DFT results

one additional Br atom incorporated in an amorphous WSi2 matrix, in one cell, at the most stable site, with nearby atoms W 2.55, W 2.59, Si 2.86, W 2.96 Å away by r²SCAN (remark: a most stable site has a host atom moved to another place, and a lower one may have been missed; a learned potential made the glass) => partial charge on bromine from Bader analysis -0.52 e, approximate partial volume of Br 18.3 Å3, maximum host-atom displacement d_max (found for silicon) 3.26 Å
anatase titanium(IV) oxide, substitutional manganese on the titanium site (MnTi), charge +1, spin 2, about Cs symmetry, nucleus: O with 1 Mn at 1.90 Å and 2 Ti at 1.94 to 1.99 Å, 1.9 Å from the atom with the most spin by HSE (remark: a lower, rearranged state exists; a state with opposed spins is lower; the ground state is unsure) => isotropic hyperfine interaction with the oxygen-17 nucleus -0.02 MHz, ¹⁷O dipolar hyperfine coupling T (A∥ = a_iso + 2T) -2.57 MHz, ¹⁷O quadrupole coupling constant 3.17 MHz, asymmetry parameter of the electric-field-gradient (EFG) tensor 0.74, Voronoi spin population of the atom 0.015 electrons, l = 1 component of the spin population in the atom's PAW sphere 0.006 electrons
palladium adatom on aluminum (111) by transition-state theory on r2SCAN+rVV10 (remark: this method missed its lab check on barriers; only a scale, as the barrier is under 3 kT) => site-to-site jump frequency per path along the easiest direction at 25 °C 2.6e+11 s⁻¹, site-to-site jump frequency per path along the easiest direction at 100 °C 4.1e+11 s⁻¹, site-to-site jump frequency per path along the easiest direction at 250 °C 6.8e+11 s⁻¹, site-to-site jump frequency per path along the easiest direction at 400 °C 9.1e+11 s⁻¹
amorphous HfO2 on amorphous InGa3Zn2O8, added N atom (bonded to 2 Ga at 1.87 to 1.88 Å, 1 Zn at 2.02 Å and 1 In at 2.17 Å; 6.3 Å into the amorphous InGa3Zn2O8 from the interface) at N on O's site with added H (charge 0; 4.9 Å into the amorphous InGa3Zn2O8 from the interface) in a stack by HSE (remark: one small model of the interface; includes a wider rearrangement of the stack) => ground-state intrinsic atomic orbital charge q_IAO of N -1.05 e